When SrSnF6 (space group R-3m) is calculated with r²SCAN (remark: doubtful: the cell is unstable against strain in DFT), the shear modulus (VRH average) is 16.34 GPa, the Young's modulus (Voigt–Reuss–Hill average) is 45.21 GPa, the elastic stiffness constant C11 is 88.81 GPa, the elastic stiffness constant C12 is 68.79 GPa, the elastic stiffness constant C13 is 34.34 GPa and the elastic stiffness constant C33 is 130.8 GPa.